First-principles data

Within PBEsol on r²SCAN+rVV10 geometries, a t-HfO$_{2}$ (001) slab in vacuum (P42/nmc, 6 cation layers) (2 O replaced with 2 NH per face per 25 Å² surface unit cell, indices based on a 3.6 × 3.6 × 5.2 Å unit cell) (remark: not checked against measurements; it may have no barrier to the lower form; only metastable) is found to have a surface energy (mean of both faces, relative to the crystal and free NH3 and H2O at 0 K) of 2.75 J/m2, an energy relative to the bulk monoclinic (P21/c) phase and free NH3 and H2O at 0 K of 862.3 meV per cation and an energy change from the bare film (per O replaced by NH, taking up NH3 and giving off H2O, negative if favorable) of 1.037 eV.
Within r²SCAN+rVV10, a free-standing (-111) film of 5 cation layers cut from monoclinic (P21/c) ZrO2 (bare) (remark: not checked against measurements) is found to have a surface energy (mean of both faces) of 1.36 J/m2, an energy relative to the bulk monoclinic (P21/c) phase of 377.4 meV per cation and a magnitude of the difference between its faces' vacuum levels of 0.00 eV.
Within LDA on r²SCAN+rVV10 geometries, a free-standing (011) slab of monoclinic (P21/c) Hf$_{0.5}$Zr$_{0.5}$O$_{2}$ with 4 cation layers (bare, with alternating planes of hafnium and zirconium) (remark: not checked against measurements) is found to have a surface energy (mean of both faces) of 1.69 J/m2, an energy relative to the bulk monoclinic (P21/c) phase of 989.2 meV per cation and a magnitude of the difference between its faces' vacuum levels of 0.00 eV.